DFT (r2SCAN) run on PtCo (Cm) finished: mean Bader charge (Co) = 0.50 e, mean Bader charge (Pt) = -0.50 e
r²SCAN+rVV10 run on C₂₀H₁₆N₂ (P2₁) finished: mean Bader charge (C) = 0.09 e, mean Bader charge (H) = 0.06 e, mean Bader charge (N) = -1.35 e
DFT (r2SCAN) run on Sn₂Ni₂Y (C2/m) finished: mean Bader charge (Y) = 1.73 e, mean Bader charge (Ni) = -0.69 e, mean Bader charge (Sn) = -0.18 e
r²SCAN+rVV10 run on BiYLaTe (R3m) finished: mean Bader charge (La) = 1.50 e, mean Bader charge (Y) = 1.69 e, mean Bader charge (Bi) = -1.71 e, mean Bader charge (Te) = -1.49 e